Compound, Case, Functional, Remark, "Energy of adsorption before reaction, with negative values for bound states [eV]"
α-cristobalite SiO2(101) with 4.9 single Si-OH groups per nm², "reaction O-Co(EtCp)* + H2O → O-Co(OH)* + EtCpH (co-reactant's ligand exchange; following O-H* + Co(EtCp)2 → O-Co(EtCp)* + EtCpH; the grafted Co is bonded to one O and one OH of the surface), periodic surface cell, 1.63 nm²", RPBE//r2SCAN+rVV10, not checked against measurements; its electronic state is in doubt, -0.67